DFT results

crystal & system & method & remark & result \\
\hline
unsupported 6-cation-layer ZrO$_{2}$ (100) slab cleaved from the antipolar Pbca phase & HF adsorbed on both surfaces at 1 per 27 Å² each, indexed to lattice parameters 10.1, 5.3 and 5.1 Å & HSE06 on r2SCAN+rVV10 geometries & not checked against measurements; sensitive to the arrangement of H; the k-mesh can miss a band edge & ionisation potential averaged over the two faces 9.00 eV; EA (average of both surfaces) 3.56 eV; calculated energy gap (counting any surface states) 5.44 eV \\
m-HfO$_{2}$ (111) slab in vacuum (P21/c, 5 cation layers) & HF coverage of 4 per 49 Å² on each side & r2SCAN+rVV10 & not checked against measurements; sensitive to the arrangement of H; the k-mesh can miss a band edge & ionisation potential averaged over the two faces 7.84 eV; EA (average of both surfaces) 3.17 eV; calculated energy gap (counting any surface states) 4.67 eV \\
freestanding (111)-oriented Hf$_{0.5}$Zr$_{0.5}$O$_{2}$ thin film 2 cation layers thick, cut from the ferroelectric orthorhombic Pca2_1 phase & P ∥ c, alt. Hf/Zr planes, O swapped for 2 F on both sides, 4× per side per 45 Å² & r2SCAN+rVV10 & not checked against measurements; it may have no barrier to the lower form; only metastable; the k-mesh can miss a band edge & ionization energy at the positive polar face 9.43 eV; ionization energy (IE) at the face with negative polarization charge 9.86 eV; electron affinity (EA) on the face with positive polarisation charge 4.97 eV; E$_{vac}$ − E$_{CBM}$ at the negative polar face 5.40 eV; calculated energy gap (counting any surface states) 4.46 eV \\